| formula | symmetry | case | method | remark | result |
|---|---|---|---|---|---|
| a-In–Ga–Zn–O with cation ratio In:Ga:Zn = 3:1:2 | - | O atom (bonded to 2 In and 1 Zn; to 3 In and 1 Zn without the defect; 2.61 Å from the defect) at an O vacancy holding two H (charge 0; as two H on metals; the missing O was bonded to 2 In and 1 Ga; nearest metals Ga at 1.8 Å, In at 2.1 Å, In at 2.4 Å, Ga at 3.4 Å and Zn at 3.5 Å) | LAK on r²SCAN geometries | such values missed their lab check; a learned potential made the glass | ¹⁷O quadrupolar coupling constant C_Q 4.48 MHz |
| vacancy of oxygen at the 180-degree domain wall on (010) in polar orthorhombic (Pca21) Hf0.5Zr0.5O2 | - | wall propagation by O passage through the cation plane, tetragonal mode flipped with zero polar-layer shift (local Pbca stacking), (001)-layered cations, defect charge +1, 3-fold O site at (0.25, 0.75, 0.25) of the nonpolar prototype cell, areal defect density 1/(53 Å²) | r²SCAN+rVV10 | not checked against measurements | domain-wall motion barrier without the defect, for the same wall area 0.743 eV |
| Sn at the (11-22)[1-100] symmetric tilt grain boundary in hcp Ru | - | one solute atom per 0.95 nm² | r2SCAN | only its sign was checked against measurements; the host has moments that may be an artifact | free-surface minus interface segregation energy per solute atom (Rice-Wang, negative = embrittling), with the most stable site on either fracture surface -2.32 eV; W_sep(segregated) − W_sep(clean), solute at the lowest-energy site on either fracture surface -0.39 J/m2 |
| amorphous InGaZnO4 of low density (5.24 g/cm³) | - | O atom (bonded to 2 In and 2 Ga at 2.02 to 2.24 Å), defect-free, quenched sample 3 | LAK on r²SCAN geometries | such values missed their lab check; a learned potential made the glass | ¹⁷O quadrupolar coupling constant C_Q -2.94 MHz |
| amorphous hydrogenated silicon carbide (a-SiC:H) containing 42 at.% hydrogen (Si40C44H60 model) | - | one H2O molecule, at the minimum-energy site of one simulation cell, centre 2.37 Å from the closest atom of the guest-free glass, closest contact H···H = 1.56 Å | r²SCAN+rVV10 | not checked against measurements; the glass is a bond-switching model | solution energy (relative to the free gas, negative if bound) -0.52 eV; zero-point energy (ZPE) contribution to the energy of solution 0.07 eV |
| C | Fd-3m | Fe on C's site, net spin 0 μB at charge 0 and 1 μB at charge -1 | HISS | such barriers missed their lab check, and real ones can be far lower | non-radiative electron-capture barrier by Marcus theory, starting from charge state 0 1.96 eV |
| GaMe3 adsorbed on amorphous SiO2 with 4.1 Si-CH3 per nm² | - | coverage 0.69 per nm², reacted: split into GaC2H6 (on O) and CH3 (on Si), 1 Ga-C bond opened | HSE06-D3//r²SCAN+rVV10 | not checked against measurements; one small patch, and a learned potential made the glass; other products may be lower | adsorption energy with surface reaction, referenced to the gas-phase molecule (exothermic negative) -1.43 eV |
| bare Mo(110) slab | - | reaction benzotriazole → C6H5N3* (with its ring open), A = 1.12 nm², P = 10 Pa | transition-state theory on optB88-vdW//r²SCAN+rVV10 | r2SCAN+rVV10 missed its lab check on sticking probabilities | k_B T² d ln k/dT for the reaction from the adsorbed state at 250 °C 0.07 eV; log10 of the rate constant from the adsorbed state in s⁻¹ at 250 °C 12.6; log10 of the rate constant of the reverse reaction in s⁻¹ at 250 °C 3.5; log10 of the reactive sticking coefficient at 250 °C 0.0 |
| CH3CHCH3* on Al-terminated Al3Ti(110) | - | - | optB88-vdW//rev-vdW-DF2 | the same calculation in rev-vdW-DF2 missed its lab check | formation energy (reference species: CH4(g), H2(g)) 1.68 eV |
| β-Si3N4(0001) with 6.0 OH and 6.0 NH per nm², carrying the product of O-H* + Ru(EtCp)2 → O-Ru(EtCp)* + EtCpH | - | reaction Ru(EtCp)* + H2 → RuH(EtCp)* + H* (with that H on an atom that held the fragment), A = 1.50 nm², P = 10 Pa | transition-state theory on r²SCAN+rVV10 | not checked against measurements; includes a rearrangement of the surface; the slab has a lower form | k_B T² d ln k/dT for the reaction from the adsorbed state at 250 °C 0.93 eV; log10(ν / s⁻¹) of the reaction out of the adsorbed state at 250 °C 12.7; log10 of the rate constant from the adsorbed state in s⁻¹ at 250 °C 3.8; base-10 logarithm of the per-site forward rate in s⁻¹ at 250 °C, assuming no reverse reaction -2.8 |
| SiCl2CH3(ads) on PtSi(011) (b < a < c setting) with outermost Si layer | - | - | optB88-vdW//rev-vdW-DF2 | the same calculation in rev-vdW-DF2 missed its lab check | formation energy w.r.t. CH4(g) + SiH4(g) + HCl(g) + H2(g) -2.74 eV |
| loss of a C atom from CCN* to the Si-terminated TaSi2(10-12) surface, leaving CN* + C* | - | - | harmonic transition-state theory on RPBE//rev-vdW-DF2 | the surface itself rearranges | log10 k_fwd (s⁻¹) at 200 °C -1.2; log10 k_fwd (s⁻¹) at 300 °C 1.3; log10 k_fwd (s⁻¹) at 400 °C 3.0; log10 of the reverse rate constant in s⁻¹ at 300 °C, per site at unit coverages 7.4 |
| La on the Hf sublattice paired with a missing O atom at the 180° ferroelectric domain wall on (110) in polar orthorhombic (Pca2₁) HfO2 | - | with the tetragonal pattern reversed and the polar layers in register, charge +1, defect at (0, 0, 0) and (0.25, -0.25, 0.25) of the non-polar parent's cell, 3-fold O site, one defect per 73 Å² of wall, wall moving with oxygen crossing the cation plane | LDA on r²SCAN+rVV10 geometries | not checked against measurements; depends on the cell's width | domain-wall motion barrier without the defect, for the same wall area 0.271 eV |
| initially bare Pt(111), after adsorbing 7.5 H per nm² | - | reaction H(g) → H(surface), 0.80 nm² cell | r²SCAN+rVV10 | this method missed its lab check; r2SCAN+rVV10's magnetism here may be an artefact | mean reaction energy between zero coverage and this coverage -2.88 eV |
| gaseous SiH(OMe)2 | - | name: hydridodimethoxosilicon | binary-encounter-Bethe (BEB) theory on Hartree-Fock orbitals with an ωB97M-V threshold | not checked against measurements | 50 eV total electron ionisation (EI) cross-section 10.6 Å²; 70 eV total electron ionisation (EI) cross-section 11.5 Å²; 100 eV total electron ionisation (EI) cross-section 11.4 Å²; 200 eV total electron ionisation (EI) cross-section 9.30 Å²; 500 eV total electron ionisation (EI) cross-section 5.56 Å²; 1000 eV total electron ionisation (EI) cross-section 3.40 Å² |
| hydroxylated α-Al2O3 (0001) facet with bridge-bonded OH at a surface concentration of 15.3/nm² | - | N atom (bonded to 2 C and Zr) of intact adsorbed Zr(NMe2)4, at a coverage of 0.73/nm² | PBEsol ΔSCF on r²SCAN+rVV10 geometries | not checked against measurements | N 1s core-level shift relative to N bonded to 2 C and Zr in gas-phase Zr(NMe2)4 -1.32 eV |
| Si(100)-(2×1), with one H on each dimer atom | - | reaction Si-H* + EtOH → Si-OEt* + H2 (EtOH = ethanol), 1.18 nm² cell, gas at 10 Pa | transition-state theory on r²SCAN+rVV10 | this method missed its lab check on sticking probabilities; with estimated vibrations | log10 of the net turnover frequency in s⁻¹ at 150 °C, neglecting competing reactions -11.9; log10 of the net turnover frequency in s⁻¹ at 250 °C, neglecting competing reactions -9.5; log10 of the net turnover frequency in s⁻¹ at 350 °C, neglecting competing reactions -7.9; log10 of the net turnover frequency in s⁻¹ at 450 °C, neglecting competing reactions -6.7 |
| clean (100) surface of TiN | - | reaction Mo(cht)(CO)3 → C10H7MoO3* + H* (by C-H scission, on the surface's metal atoms; Mo(cht)(CO)3 = tricarbonyl(cycloheptatriene)molybdenum) at a full inhibitor layer of butanethiol (bound by BuSH → C4H9S* + ½ H2; 5.6 per nm²), less one molecule per cell,, A = 1.78 nm², P = 10 Pa | transition-state theory on rev-vdW-DF2//r²SCAN+rVV10 | not checked against measurements; from a constrained structure, not a true saddle; the inhibitors move aside, over an unknown barrier; the reference layer relaxed to a lower form; with estimated vibrations | log10 of the rate constant from the adsorbed state in s⁻¹ at 250 °C -21.9 |
| the gas-phase ion-pair formation e⁻ + GeMe2Cl2 → GeMe2Cl⁺ + Cl⁻ + e⁻ | - | - | CCSD(T)//ωB97X-D3(BJ) | not checked against measurements | thermodynamic threshold (T = 0 K) 7.72 eV |
| boron nitride | F-43m | Cu_i defect, +1 charge state, excluding phonon scattering by free carriers | r²SCAN + T-matrix and Boltzmann transport | this method missed its lab check on dopants that give free carriers; the defect's scattering is probably a little low; may not be converged in the phonon mesh; rough, as it's largely extrapolated to long waves | κ_lat(300 K) at a defect concentration of 1×10²¹ cm⁻³ 52.2 W/mK |
| gas-phase dissociative electron attachment e⁻ + BH3(PMe3) → BH2(PMe3)⁻ + H | - | - | CCSD(T)//ωB97X-D3(BJ) | not checked against measurements | thermodynamic threshold (T = 0 K) 3.88 eV |
| bare Co(0001) | - | Cl atom (in Cl2Si; bonded to Si, and to Co of the surface) of reacted SiHCl3 (split into Cl2Si (on Co), H (on Co) and Cl (on Co)), coverage 1.19 per nm² | RPBE ΔSCF on r²SCAN+rVV10 geometries | its lab check passed, but had no case like this; other products may be lower | Cl 2p3/2 binding energy (referenced to the Fermi level, calibrated to one measured line) 198.82 eV |
| gas-phase reaction AuMe3(SMe2) → AuMe3 + Me2S | - | - | PBE0-D3(BJ) | - | interatomic distance from gold to the sulfur atom of the leaving ligand in the reactant 2.400 angstrom; sum of Wiberg-Mayer bond orders to the leaving ligand 0.28; relaxed force constant of the bond that breaks 109 N/m; q_Bader(LG), reactant (LG = leaving group) 0.25 e; vertical electronic dissociation energy (unrelaxed fragments) 140 kJ mol⁻¹ |
| fluorinated monoclinic ZrO2(-111), with 18.0 F per nm² | - | reaction Zr* + 4 F* + PMe3(g) → Zr vacancy + ZrF4(PMe3)(g) at a top Zr atom (originally bonded to already come out onto the surface, 6.4 Å from its site, and has 6 F), in a rebuilt form of the surface, 1.33 nm² cell | RPBE//r²SCAN+rVV10 | not checked against measurements; the surface has many rebuilt forms, and lower ones may exist; the surface is metastable, as it has a lower form | overall reaction energy per removed atom 0.39 eV |